Simulation summary

## Dy5S4 (R-3m, no. 166), (10-110) surface plane
RPBE results
E_ads(N) from RPBE: -2.64 eV